Simulation summary

[GGA-PBEsol] ordered Au2SiTe0.5Se2.5 (space group Cm, no. 8): lowest q = 0 optical phonon frequency ν_opt (minus sign if imaginary) = 25.10 1/cm
[PET-OMat-S (machine-learned potential)] CoFe5Pt4 (space group P4/mmm, no. 123): lowest q = 0 optical phonon frequency ν_opt (minus sign if imaginary) = 45.05 1/cm
[PET-OMAD-S (machine-learned potential)] ordered Mg0.2Cd0.4Hg0.4Se (space group I-4m2, no. 119): lowest q = 0 optical phonon frequency ν_opt (minus sign if imaginary) = 18.98 1/cm
[optB88-vdW] ordered Cs0.5Rb0.5Br0.5I0.5 (space group P4/mmm, no. 123), [100] axis strained uniaxially by -1%: lowest q = 0 optical phonon frequency ν_opt (minus sign if imaginary) = 30.59 1/cm
[PET-OMat-S (machine-learned potential)] Co2NiIn2 (space group R3m): lowest q = 0 optical phonon frequency ν_opt (minus sign if imaginary) = 111.4 1/cm
[GGA-PBEsol] HfFe2 (space group Fd-3m), on the lattice of HfMo2: lowest q = 0 optical phonon frequency ν_opt (minus sign if imaginary) = 79.21 1/cm
[r²SCAN] 4H-germanium, shear strain of +3% between the [0001] and [11-20] directions: lowest q = 0 optical phonon frequency ν_opt (minus sign if imaginary) = 50.70 1/cm
[PET-MAD-S 1.6+D3(BJ) (machine-learned potential)] C7H9N (space group C2/c), at 6 GPa: lowest q = 0 optical phonon frequency ν_opt (minus sign if imaginary) = 53.86 1/cm
[GGA-PBEsol] AgIr6Rh (space group P4/mmm, no. 123): lowest q = 0 optical phonon frequency ν_opt (minus sign if imaginary) = 97.46 1/cm
[SevenNet-l3i5 (machine-learned potential)] Au6CeSi2 (space group P4/mmm, no. 123): lowest q = 0 optical phonon frequency ν_opt (minus sign if imaginary) = 34.66 1/cm
[GGA-PBEsol] Mg4Sr3Y (space group P4/mmm, no. 123): lowest q = 0 optical phonon frequency ν_opt (minus sign if imaginary) = 55.23 1/cm
[MACE-MPA-0 (machine-learned potential)] AlFe8Ti3 (space group P3m1, no. 156): lowest q = 0 optical phonon frequency ν_opt (minus sign if imaginary) = 103.8 1/cm
[MACE-MPA-0+D3(BJ) (machine-learned potential)] BrI2NbO (space group C2/m, no. 12): lowest q = 0 optical phonon frequency ν_opt (minus sign if imaginary) = -69.15 1/cm
[CHGNet 0.3.0+D3(BJ) (machine-learned potential)] Ca2NiPtO6 (space group P-3m1): lowest q = 0 optical phonon frequency ν_opt (minus sign if imaginary) = -91.00 1/cm
[GGA-PBEsol] BaMgTe2 (space group P4/mmm, no. 123): lowest q = 0 optical phonon frequency ν_opt (minus sign if imaginary) = -99.62 1/cm
[PET-OMAD-S (machine-learned potential)] C5HfMo2Si2 (space group P3m1, no. 156): lowest q = 0 optical phonon frequency ν_opt (minus sign if imaginary) = 65.40 1/cm